DFT results

Q: What does r2SCAN+rVV10 give for Ba3Te2S (space group P-3m1)?
A: The ratio of bulk modulus to shear modulus is 1.76, the longitudinal speed of sound is 3.60 km/s, the transverse elastic wave velocity v_t is 2.05 km/s, the Debye sound velocity v_D is 2.28 km/s, the characteristic Debye temperature Θ is 199 K and the glass limit of κ_lat is 0.37 W m⁻¹ K⁻¹.

Q: What does r²SCAN give for RbC4O2N2H3S (space group C2/m, No. 12)?
A: The ∂E_g/∂p is -172 meV/GPa, the calculated volume deformation potential of the band gap a_V is 2.45 eV, the calculated hydrostatic deformation potential of the lowest direct gap (dE/d ln V) is 2.43 eV and the modulus of hydrostatic compression is 14.2 GPa.